compound  space group  theory  remark  enthalpy of formation [eV atom⁻¹]
Sn3PtS8  No. 12  PBE+D3(BJ)  -  -0.52
ordered Ge0.375Si0.625  No. 156  PW91  doubtful: it includes the strain energy of another functional's geometry  0.03